Calculated properties

crystal	space group	functional	E_form [eV/atom]
cubic ZnLi₃	Fm-3m, #225	PET-MAD-S 1.6 (machine-learned potential)	-0.1